Computed values

Calculations on the gas-phase reaction MoF5(SH) → MoF5 + SH with a collision-limit estimate on CCSD(T)//PBE0-D3(BJ) (remark: not checked against measurements) yield a log10 of an upper bound on the high-pressure rate constant in s⁻¹ (200 °C) of 5.0, a log10 of an upper bound on the high-pressure rate constant in s⁻¹ (300 °C) of 7.3 and a log10 of an upper bound on the high-pressure rate constant in s⁻¹ (400 °C) of 8.9.
With a collision-limit estimate on ωB97M(2)//PBE0-D3(BJ), we obtain for the gas-phase reaction Ag(thd) → Ag + thd (thd: 2,2,6,6-tetramethyl-3,5-heptanedionato) (remark: not checked against measurements) a log10 of an upper bound on the high-pressure rate constant in s⁻¹ (200 °C) of -9.3, a log10 of an upper bound on the high-pressure rate constant in s⁻¹ (300 °C) of -4.5 and a log10 of an upper bound on the high-pressure rate constant in s⁻¹ (400 °C) of -1.2.
Calculations on the gas-phase reaction Hf(NMe2)3(NEt2) → Hf(NMe2)3 + NEt2 with a collision-limit estimate on CCSD(T)//PBE0-D3(BJ) (remark: not checked against measurements) yield a log10 of an upper bound on the high-pressure rate constant in s⁻¹ (200 °C) of -24.0, a log10 of an upper bound on the high-pressure rate constant in s⁻¹ (300 °C) of -16.3 and a log10 of an upper bound on the high-pressure rate constant in s⁻¹ (400 °C) of -10.9.
Calculations on the gas-phase reaction Ni(CO)3(NCMe) → Ni(CO)2(NCMe) + CO (NCMe: acetonitrile) with a collision-limit estimate on CCSD(T)//PBE0-D3(BJ) (remark: not checked against measurements) yield a log10 of an upper bound on the high-pressure rate constant in s⁻¹ (200 °C) of 5.3, a log10 of an upper bound on the high-pressure rate constant in s⁻¹ (300 °C) of 7.6 and a log10 of an upper bound on the high-pressure rate constant in s⁻¹ (400 °C) of 9.2.
With a collision-limit estimate on ωB97M(2)//PBE0-D3(BJ), we obtain for the gas-phase reaction Rh(Me-amd)3 → Rh(Me-amd)2 + Me-amd (Me-amd: N,N'-dimethylacetamidinato) (remark: not checked against measurements) a log10 of an upper bound on the high-pressure rate constant in s⁻¹ (200 °C) of -7.6, a log10 of an upper bound on the high-pressure rate constant in s⁻¹ (300 °C) of -2.6 and a log10 of an upper bound on the high-pressure rate constant in s⁻¹ (400 °C) of 0.9.
Calculations on the gas-phase reaction Si(OMe)3(iPr-amd) → Si(OMe)3 + iPr-amd (iPr-amd: N,N'-diisopropylacetamidinato) with a collision-limit estimate on r2SCAN-D4//PBE0-D3(BJ) (remark: not checked against measurements) yield a log10 of an upper bound on the high-pressure rate constant in s⁻¹ (200 °C) of -21.0, a log10 of an upper bound on the high-pressure rate constant in s⁻¹ (300 °C) of -13.5 and a log10 of an upper bound on the high-pressure rate constant in s⁻¹ (400 °C) of -8.3.
Calculations on the gas-phase reaction SiHMe(OEt)2 → SiH(OEt)2 + Me with a collision-limit estimate on PBE0-D3(BJ) (remark: not checked against measurements) yield a log10 of an upper bound on the high-pressure rate constant in s⁻¹ (200 °C) of -23.4, a log10 of an upper bound on the high-pressure rate constant in s⁻¹ (300 °C) of -16.0 and a log10 of an upper bound on the high-pressure rate constant in s⁻¹ (400 °C) of -10.9.
With a collision-limit estimate on CCSD(T)//PBE0-D3(BJ), we obtain for the gas-phase reaction Cr(C2Me2)(CO)5 → Cr(CO)5 + butyne (C2Me2: 2-butyne, butyne: 2-butyne) (remark: not checked against measurements; the program warned about an electronic state) a log10 of an upper bound on the high-pressure rate constant in s⁻¹ (200 °C) of 6.5, a log10 of an upper bound on the high-pressure rate constant in s⁻¹ (300 °C) of 8.6 and a log10 of an upper bound on the high-pressure rate constant in s⁻¹ (400 °C) of 10.0.
With a collision-limit estimate on CCSD(T)//PBE0-D3(BJ), we obtain for the gas-phase reaction B(CF3)3 → B(CF3)2 + CF3 (remark: not checked against measurements) a log10 of an upper bound on the high-pressure rate constant in s⁻¹ (200 °C) of -26.3, a log10 of an upper bound on the high-pressure rate constant in s⁻¹ (300 °C) of -18.2 and a log10 of an upper bound on the high-pressure rate constant in s⁻¹ (400 °C) of -12.6.
Calculations on the gas-phase reaction Pd(MeCp)(allyl) → Pd(allyl) + MeCp with a collision-limit estimate on CCSD(T)//PBE0-D3(BJ) (remark: not checked against measurements) yield a log10 of an upper bound on the high-pressure rate constant in s⁻¹ (200 °C) of -17.0, a log10 of an upper bound on the high-pressure rate constant in s⁻¹ (300 °C) of -10.4 and a log10 of an upper bound on the high-pressure rate constant in s⁻¹ (400 °C) of -5.8.
Calculations on the gas-phase reaction W(C2Me2)(CO)5 → W(C2Me2)(CO)4 + CO (C2Me2: 2-butyne) with a collision-limit estimate on PBE0-D3(BJ) (remark: not checked against measurements) yield a log10 of an upper bound on the high-pressure rate constant in s⁻¹ (200 °C) of 8.1, a log10 of an upper bound on the high-pressure rate constant in s⁻¹ (300 °C) of 9.6 and a log10 of an upper bound on the high-pressure rate constant in s⁻¹ (400 °C) of 10.7.
With a collision-limit estimate on CCSD(T)//PBE0-D3(BJ), we obtain for the gas-phase reaction YCp2F → YCp2 + F (remark: not checked against measurements; the program warned about an electronic state) a log10 of an upper bound on the high-pressure rate constant in s⁻¹ (200 °C) of -56.2, a log10 of an upper bound on the high-pressure rate constant in s⁻¹ (300 °C) of -43.5 and a log10 of an upper bound on the high-pressure rate constant in s⁻¹ (400 °C) of -34.6.
Calculations on the gas-phase reaction SbF → Sb + F with a collision-limit estimate on PBE0-D3(BJ) (remark: not checked against measurements) yield a log10 of an upper bound on the high-pressure rate constant in s⁻¹ (200 °C) of -28.7, a log10 of an upper bound on the high-pressure rate constant in s⁻¹ (300 °C) of -21.1 and a log10 of an upper bound on the high-pressure rate constant in s⁻¹ (400 °C) of -15.7.
Calculations on the gas-phase reaction Hf(MeCp)(OH)3 → Hf(MeCp)(OH)2 + OH with a collision-limit estimate on ωB97M-V//PBE0-D3(BJ) (remark: not checked against measurements) yield a log10 of an upper bound on the high-pressure rate constant in s⁻¹ (200 °C) of -39.1, a log10 of an upper bound on the high-pressure rate constant in s⁻¹ (300 °C) of -29.2 and a log10 of an upper bound on the high-pressure rate constant in s⁻¹ (400 °C) of -22.2.
With a collision-limit estimate on ωB97M(2)//PBE0-D3(BJ), we obtain for the gas-phase reaction Ru(dmae)3 → Ru(dmae)2 + dmae (dmae: 2-dimethylaminoethoxo) (remark: not checked against measurements; a ground state's spin is unsure) a log10 of an upper bound on the high-pressure rate constant in s⁻¹ (200 °C) of -10.0, a log10 of an upper bound on the high-pressure rate constant in s⁻¹ (300 °C) of -4.4 and a log10 of an upper bound on the high-pressure rate constant in s⁻¹ (400 °C) of -0.5.
With a collision-limit estimate on ωB97M(2)//PBE0-D3(BJ), we obtain for the gas-phase reaction Y(tBu)Cl2 → YCl2 + tBu (remark: not checked against measurements) a log10 of an upper bound on the high-pressure rate constant in s⁻¹ (200 °C) of -7.5, a log10 of an upper bound on the high-pressure rate constant in s⁻¹ (300 °C) of -2.8 and a log10 of an upper bound on the high-pressure rate constant in s⁻¹ (400 °C) of 0.5.
With a collision-limit estimate on ωB97M(2)//PBE0-D3(BJ), we obtain for the gas-phase reaction IrF4 → IrF3 + F (remark: not checked against measurements) a log10 of an upper bound on the high-pressure rate constant in s⁻¹ (200 °C) of -23.7, a log10 of an upper bound on the high-pressure rate constant in s⁻¹ (300 °C) of -16.5 and a log10 of an upper bound on the high-pressure rate constant in s⁻¹ (400 °C) of -11.4.
Calculations on the gas-phase reaction AlCl3(PH3) → AlCl3 + PH3 with a collision-limit estimate on PBE0-D3(BJ) (remark: not checked against measurements) yield a log10 of an upper bound on the high-pressure rate constant in s⁻¹ (200 °C) of 7.7, a log10 of an upper bound on the high-pressure rate constant in s⁻¹ (300 °C) of 9.4 and a log10 of an upper bound on the high-pressure rate constant in s⁻¹ (400 °C) of 10.5.
With a collision-limit estimate on r2SCAN-D4//PBE0-D3(BJ), we obtain for the gas-phase reaction HfF2Cl2 → HfFCl2 + F (remark: not checked against measurements) a log10 of an upper bound on the high-pressure rate constant in s⁻¹ (200 °C) of -55.6, a log10 of an upper bound on the high-pressure rate constant in s⁻¹ (300 °C) of -42.9 and a log10 of an upper bound on the high-pressure rate constant in s⁻¹ (400 °C) of -34.0.
With a collision-limit estimate on ωB97M(2)//PBE0-D3(BJ), we obtain for the gas-phase reaction MgCpH → MgCp + H (remark: not checked against measurements) a log10 of an upper bound on the high-pressure rate constant in s⁻¹ (200 °C) of -15.6, a log10 of an upper bound on the high-pressure rate constant in s⁻¹ (300 °C) of -10.1 and a log10 of an upper bound on the high-pressure rate constant in s⁻¹ (400 °C) of -6.2.
With a collision-limit estimate on PBE0-D3(BJ), we obtain for the gas-phase reaction GaEt3(thf) → GaEt3 + THF (thf: tetrahydrofuran) (remark: not checked against measurements) a log10 of an upper bound on the high-pressure rate constant in s⁻¹ (200 °C) of 12.6.
With a collision-limit estimate on ωB97M-V//PBE0-D3(BJ), we obtain for the gas-phase reaction NiI → Ni + I (remark: not checked against measurements; spin-orbit coupling is treated only roughly; a ground state's spin is unsure) a log10 of an upper bound on the high-pressure rate constant in s⁻¹ (200 °C) of -14.4, a log10 of an upper bound on the high-pressure rate constant in s⁻¹ (300 °C) of -9.3 and a log10 of an upper bound on the high-pressure rate constant in s⁻¹ (400 °C) of -5.8.
Calculations on the gas-phase reaction Ti(OMe)3(OEt) → Ti(OMe)3 + OEt with a collision-limit estimate on ωB97M-V//PBE0-D3(BJ) (remark: not checked against measurements; unsure, as CCSD(T) disagrees) yield a log10 of an upper bound on the high-pressure rate constant in s⁻¹ (200 °C) of -19.7, a log10 of an upper bound on the high-pressure rate constant in s⁻¹ (300 °C) of -12.4 and a log10 of an upper bound on the high-pressure rate constant in s⁻¹ (400 °C) of -7.4.
Calculations on the gas-phase reaction TaCl4(StBu) → TaCl4 + StBu with a collision-limit estimate on CCSD(T)//PBE0-D3(BJ) (remark: not checked against measurements) yield a log10 of an upper bound on the high-pressure rate constant in s⁻¹ (200 °C) of -9.4, a log10 of an upper bound on the high-pressure rate constant in s⁻¹ (300 °C) of -4.4 and a log10 of an upper bound on the high-pressure rate constant in s⁻¹ (400 °C) of -0.8.